First-principles data

CuPuF<sub>6</sub> (space group P-1) by r2SCAN -> cell volume per atom 14.8 Å³ per atom
Sr<sub>5</sub>As<sub>3</sub> (space group P6<sub>3</sub>/mcm) by r²SCAN+rVV10 -> average net Bader charge per Sr atom 1.31 e, average net Bader charge per As atom -2.06 e
Zr<sub>5</sub>Te (space group C2/m) by r2SCAN (remark: metallic, and in good metals electrons carry most of the heat) -> B/G 3.32, longitudinal sound velocity 4.37 km/s, transverse sound velocity 2.03 km/s, mean sound velocity v<sub>m</sub> 2.28 km/s, Debye temp. 239 K, κ<sub>ph</sub>,min 0.58 W/mK
ZnGaAl5 (space group P4/mmm) by r2SCAN -> magnitude of the Ga quadrupole coupling constant 2.27 MHz, maximum gallium nuclear quadrupole resonance (NQR) frequency 1.13 MHz
Ag(BF4)2 (space group C2/m) by r²SCAN+rVV10 -> formation energy per atom -2.56 eV atom⁻¹
MgZn<sub>6</sub>Ga<sub>12</sub> (space group R-3) by r2SCAN -> product of resistivity and electron mean free path along the least favourable axis 14.2 ×10⁻¹⁶ Ω m²
GaVMoO6 (space group P42nm) by r²SCAN+U -> average net Bader charge per Ga atom 2.04 e, average net Bader charge per V atom 2.26 e, average net Bader charge per Mo atom 2.72 e, average net Bader charge per O atom -1.17 e
Rb<sub>2</sub>Sc<sub>2</sub>NpTe<sub>6</sub> (space group C2/m) by r²SCAN+rVV10 shifted to the HSE06 gap -> theoretical optical absorption onset relative to E<sub>g</sub> 0.19 eV, direct absorption edge (α = 10 μm⁻¹) 1.72 eV, absorption coefficient at 589 nm from direct transitions 10 per μm, limiting efficiency of a 0.5-micrometre-thick solar cell based on the direct absorption spectrum 26.1 %